First-principles data

When Cu3Ni (I4/mmm) (+1% uniaxial strain parallel to [100]) is calculated with PBEsol (remark: doubtful: the average over energy may be far from the value at the Fermi level itself, and can even change the other way), the D(E) averaged from about 0.2 eV below to about 0.2 eV above E_F is 0.453 states/eV per atom.
We ran PBEsol on tetragonal FeSi2 (+1.5% axial strain along [100] at fixed cross-section) and found that its D(E) averaged from about 0.2 eV below to about 0.2 eV above E_F is 0.400 states/eV per atom and its mean carrier speed at the Fermi energy is 2.240 10⁵ m/s.
When fluorite-type PtAl2 (Fm-3m) is calculated with PBEsol, the D(E) averaged from about 0.2 eV below to about 0.2 eV above E_F is 0.390 states/eV per atom, the mean carrier speed at the Fermi energy is 10.02 10⁵ m/s, the isotropic shear modulus μ (Hill approximation) is 41.21 GPa, the Young's modulus (Voigt–Reuss–Hill average) is 112.5 GPa, the second-order elastic constant C11 is 184.6 GPa and the second-order elastic constant C12 is 115.2 GPa.
When HfWC2 (R-3m) (+2.4% biaxial strain in the (11-20) plane) is calculated with PBE, the D(E) averaged from about 0.2 eV below to about 0.2 eV above E_F is 0.289 states/eV per atom, the mean carrier speed at the Fermi energy is 5.867 10⁵ m/s, the E(ε) − E(0) is 24.61 meV per atom and the average of the two in-plane principal stresses (tension taken as positive) is 14.06 GPa.
We ran r²SCAN+rVV10 on CuInO2 (P4mm) (at the lattice parameters of CuGaO2) and found that its D(E) averaged from about 0.2 eV below to about 0.2 eV above E_F is 0.303 states/eV per atom and its mean carrier speed at the Fermi energy is 5.538 10⁵ m/s.
When BaMgBiCl (P4/nmm) (at 1 gigapascals) is calculated with RPBE, the D(E) averaged from about 0.2 eV below to about 0.2 eV above E_F is 0.234 states/eV per atom.
When ScNbGe4 (F222) (on the lattice of ScNbSi4) is calculated with PBEsol, the D(E) averaged from about 0.2 eV below to about 0.2 eV above E_F is 0.319 states/eV per atom.
When RuNi2Ga (Fm-3m) (at 12 gigapascals) is calculated with PBEsol, the D(E) averaged from about 0.2 eV below to about 0.2 eV above E_F is 1.397 states/eV per atom, the mean carrier speed at the Fermi energy is 1.531 10⁵ m/s, the degree of spin polarisation around E_F is -43.16 % and the largest on-site spin moment is 0.594 μB.
We ran WC on Ag2Ga3Al3 (P-4m2) and found that its D(E) averaged from about 0.2 eV below to about 0.2 eV above E_F is 0.352 states/eV per atom.
When cubic LuCu5 (-1% biaxial strain parallel to (001)) is calculated with LDA, the D(E) averaged from about 0.2 eV below to about 0.2 eV above E_F is 0.529 states/eV per atom.
When MnFeCo4Ni2 (P3m1) (-1% biaxial strain in the (0001) plane) is calculated with WC, the D(E) averaged from about 0.2 eV below to about 0.2 eV above E_F is 1.133 states/eV per atom, the degree of spin polarisation around E_F is -27.90 % and the largest on-site spin moment is 2.308 μB.
We ran PBE+D3(BJ) on TaPtSe4 (P2/m) and found that its D(E) averaged from about 0.2 eV below to about 0.2 eV above E_F is 0.553 states/eV per atom.
We ran LDA on NiAs-type PtSb (P63/mmc) and found that its D(E) averaged from about 0.2 eV below to about 0.2 eV above E_F is 0.482 states/eV per atom and its mean carrier speed at the Fermi energy is 7.397 10⁵ m/s.
We ran optB88-vdW on NbW (Cmmm) (-0.75% uniaxial strain parallel to [010]) and found that its D(E) averaged from about 0.2 eV below to about 0.2 eV above E_F is 0.609 states/eV per atom, its mean carrier speed at the Fermi energy is 7.750 10⁵ m/s, its E(ε) − E(0) is 0.628 meV per atom and its applied uniaxial stress (σ > 0 for tension) is -1.529 GPa.
When Ru3PtPdSi5 (P4mm) is calculated with r²SCAN (remark: doubtful), the D(E) averaged from about 0.2 eV below to about 0.2 eV above E_F is 0.219 states/eV per atom.
We ran LDA on a two-dimensional (2D) nanosheet of MoReS2Se2 and found that its D(E) averaged from about 0.2 eV below to about 0.2 eV above E_F is 0.466 states/eV per atom.